| compound | case | method | remark | reverse activation barrier from the separately adsorbed products [eV] |
|---|---|---|---|---|
| the reaction HCOOH* + Cl* → HCOO* + HCl* on Mo(321) precovered with 7.2 Cl per nm² | 1.11 nm² cell | rev-vdW-DF2 | this method missed its lab check on clean surfaces' barriers; the barrier may be too high, as the path starts above the reactants' lowest state; the layer rearranges into a higher form than its reference, and a lower one may exist | 0.53 |